monoclinic cobalt telluride (CoTe<sub>5</sub>) (P2/m) by HSE06 (remark: doubtful: it relaxed to a cell whose proportions differ from the given one's by over 8%) -> ΔE<sub>f</sub> 0.08 eV per atom
tetragonal yttrium aluminum oxide (Y<sub>4</sub>Al<sub>2</sub>O) (I4/mmm) by PBEsol -> ΔE<sub>f</sub> -1.06 eV per atom
rhombohedral magnesium cadmium zinc sulfide (MgCdZn<sub>3</sub>S<sub>5</sub>) (R3m) by HSE06 -> ΔE<sub>f</sub> -1.04 eV per atom
orthorhombic RuNbCN (Amm2) by r2SCAN+SOC -> ΔE<sub>f</sub> -0.20 eV per atom
FeGa2S4 (P-42m) by SCAN+rVV10 (remark: not the ground state) -> ΔE<sub>f</sub> -0.77 eV per atom
In4GaAsBi4 (Imm2) by PET-OMat-S (machine-learned potential) -> ΔE<sub>f</sub> 0.00 eV per atom
trigonal intermetallic La<sub>3</sub>In<sub>2</sub>Ga (P-3m1) by r2SCAN -> ΔE<sub>f</sub> -0.62 eV per atom
Ta2V2CN3 (Pmm2) by HSE06 (remark: doubtful: it includes the strain energy of another functional's geometry) -> ΔE<sub>f</sub> -0.82 eV per atom
monoclinic InGaSb<sub>2</sub>Se<sub>2</sub>Te<sub>4</sub> (Pm) by r2SCAN+D3(BJ) -> ΔE<sub>f</sub> -0.28 eV per atom
tetragonal molybdenum silicide (Mo<sub>2</sub>Si) (I4/mmm) by PET-MAD-S 1.6 (machine-learned potential) -> ΔE<sub>f</sub> -0.20 eV per atom
monoclinic Cu<sub>2</sub>HgSiSTe<sub>2</sub>Se (Cm) by PET-OMat-S (machine-learned potential) -> ΔE<sub>f</sub> -0.20 eV per atom
monoclinic cesium rubidium gold iodide (Cs<sub>5</sub>RbAu<sub>4</sub>I<sub>2</sub>) (C2/m) by r2SCAN -> ΔE<sub>f</sub> -0.82 eV per atom